Compound	System	Functional	Remark	Average length of the bonds undergoing the stretching vibration [angstrom]	Longitudinal interatomic force constant (Cartesian IFC) of the bond [eV/Å²]	Proportion of the band due to the named motion [%]
Si(100)-(2×1), with one H on each dimer atom	band of the C-C stretch of CH bonded to two C and Ru (mixed with the skeletal bend at Ru bonded to five C and three Si; the lower in wavenumber of 2 such; one mode per cell) at the reacting site after the step Si-H* + RuCp2 → Si-Ru(C5H5)* + CpH, 1.2 nm² cell	r2SCAN+rVV10	the product may have lower forms	1.430	27.6	67